Computed values

Au3Cu (space group R-3m), (11-20) surface, 7.1 Å film; LDA; work function φ 4.97 eV
Ga2S2Te (space group I4_1md); r²SCANh; calculated largest energy gap near the Fermi level 3.065 eV; calculated HOMO-LUMO energy gap ΔE_HL 3.065 eV
YCoGa (space group P31m), In on the Ga site (In(Ga)), 1 in every 9 substituted; r2SCAN (remark: doubtful: the cells may differ in a second way, such as a distortion that only some of them made, so their differences needn't come from the stated change); substitutional energy 0.31 eV
delta-AuSn (space group P63/mmc), Ru substituting for Au, 1 in 16; PBEsol+DMFT; largest local d moment surviving at long times in the paramagnet 0.138 μB; maximum instantaneous local moment of a d shell 1.415 μB
Ba2SrNBi (space group P4/mmm), neutral interstitial Li atom (Li(i)), 30 atoms per supercell, pure elements as reference; r2SCAN (remark: doubtful); E_form 0.98 eV
Rb3RhH6 (space group Fm-3m), (110) surface, 12.2 Å film; MS0; electron affinity (EA) 1.20 eV
In6GaP4As3 (space group Cm), Sn on the As site (Sn(As)) (next to 4 In), 1 in every 9 substituted; HSE06; calculated HOMO-LUMO energy gap ΔE_HL 0.000 eV
Y3C (space group R-3m); PBEsol; V/N 24.6 Å3/atom
Sc2C3N6 (space group C2/m), neutral vacant C site (Vac(C)) (site 1 of 2), 33 atoms per supercell, pure elements as reference; optB88-vdW (remark: doubtful: it includes the strain energy of another functional's geometry); E_form 2.42 eV
RuRh2Co (space group P4/mmm), neutral Rh vacancy, 32-atom cell, from the pure elements; PBEsol; E_form 2.61 eV
Pb2HfZr5O14 (space group Pm); SevenNet-l3i5+D3(BJ) (machine-learned potential); formation energy per atom -2.97 eV/atom
Au2GaSn2 (space group Cmc2_1); r2SCAN; density of electronic states g(E) within roughly 0.2 eV on either side of the Fermi level 0.240 states/eV per atom
Co8Fe4Si3Ge (space group P4/mmm); r2SCAN; total magnetic moment per atom 1.45 μB per atom
ordered Cd0.5Hg0.5Te (space group I-42d), (110) surface, 9.2-Å-thick slab; r2SCAN; specific surface energy 0.20 J m⁻²
V3Al (space group Pm-3n), Ir substituting for Al, 1 in 8; PBEsol; a-axis length 4.745 Å; ⟨d⟩ from the doped site to its 12 NNs 2.644 Å; ΔV_atom/V_atom -0.462 %
CaMgIn (space group P31m), neutral vacant Mg site (Vac(Mg)), supercell size: 27 atoms; r2SCAN; mean radial displacement of the defect's first coordination shell (positive outward) -0.003 Å; largest atomic shift in the host crystal 0.201 Å
PtCu2Al (space group I-4m2), (100) surface, 5.6-Å-thick slab; SevenNet-l3i5 (machine-learned potential); specific surface energy 1.65 J m⁻²
MnTe2 (space group Cmcm), neutral Te vacancy, 24-atom cell; PBEsol+DMFT; largest local d moment surviving at long times in the paramagnet 3.472 μB; maximum instantaneous local moment of a d shell 3.642 μB
MgIrGe (space group P4/nmm), (100) surface, 6.1-Å-thick slab; HSE06; work function φ 4.41 eV
TaRhCoZn (space group F-43m); PBEsol; a-axis length 6.001 Å; volumetric mass density 12.54 g/cm^3; average distance from each atom to its closest neighbor 2.599 Å; closest atom–atom distance 2.599 Å
Sc4Au2AgGa (space group R-3m), neutral vacant Ag site (Vac(Ag)), supercell size: 32 atoms; r²SCAN+D3(BJ)-ATM+SOC; density of electronic states g(E) within roughly 0.4 eV on either side of the Fermi level 0.765 states/eV per atom
BaAlGaSe4 (space group Ama2); r2SCAN (remark: doubtful: two programs disagree under PBEsol); direction-averaged hole mass m_h (harmonic mean) 0.732 m0
Mg2YAu2 (space group I4/mmm), Ag on the Au site (Ag(Au)), 1 in every 10 substituted; r²SCAN+SOC (remark: doubtful: it includes the strain energy of another functional's geometry); substitutional energy 1.20 eV
Ti4AuSbN2 (space group P-6m2), neutral vacant Sb site (Vac(Sb)), supercell size: 32 atoms; r2SCAN; density of electronic states g(E) within roughly 0.4 eV on either side of the Fermi level 0.633 states/eV per atom
MgHg4Te5 (space group R3m), (010) surface, 4.6 Å film; r2SCAN; average distance from each atom to its closest neighbor 2.751 Å; extent of the slab's atomic coordinates along the surface normal 2.844 Å; closest atom–atom distance 2.722 Å
TiMnIrZn (space group F-43m), (110) surface, 8.5-Å-thick slab; r²SCAN+rVV10 (remark: doubtful); work function φ 4.66 eV
LaIrIn4 (space group Pmma); PET-OMAD-S (machine-learned potential) (remark: without LO-TO splitting); highest optical phonon frequency at Γ 226 cm-1
B-Nb2O5 (space group C2/c), Se on the Nb site (Se(Nb)), 1 in every 8 substituted; HSE06; a-axis length 12.76 Å; unit-cell parameter b 4.946 Å; unit-cell edge length c 5.552 Å; ⟨d⟩ from the doped site to its 6 NNs 2.059 Å; ΔV_atom/V_atom 0.894 %
Y5Co2Pt (space group Fmmm), neutral vacant Pt site (Vac(Pt)), supercell size: 32 atoms; r2SCAN; density of electronic states g(E) within roughly 0.4 eV on either side of the Fermi level 0.936 states/eV per atom
PtAgHg3Cu3 (space group Pmmm); r²SCAN-L; calculated band gap E_g 0.00 eV
Sr2Au4CuSi3 (space group P-4m2); r2SCAN; a-axis length 4.433 Å; unit-cell edge length c 10.11 Å
Ba2CuGa7 (space group Cmm2), Si on the Ga site (Si(Ga)) (site 1 of 5), 1 in every 21 substituted; BEEF-vdW (remark: doubtful); density of electronic states g(E) within roughly 0.4 eV on either side of the Fermi level 0.343 states/eV per atom